First-principles data

Crystal; Space group; Case; Functional; Substitution energy E_sub [eV]
orthorhombic ZnSiN2; Pna21; As substituting for N (site 2 of 2), 1 in 16; PBEsol; 4.01
Ba2 Bi1 O6 Sn1; Fm-3m; As_Sn center, site fraction 1/4; PET-OMat-S (machine-learned potential); 0.57